DFT results

Ba₃Rh₂WO₉ (No. 194) was studied in DFT (r2SCAN), where its mean Bader charge on barium atoms equals 1.62 e, its mean Bader charge on rhodium atoms equals 1.35 e, its mean Bader charge on tungsten atoms equals 3.05 e and its mean Bader charge on oxygen atoms equals -1.18 e.

Within r²SCAN+U, CuSbTeO6 (P-31c) is found to have a calculated electronic band gap of 0.0 eV.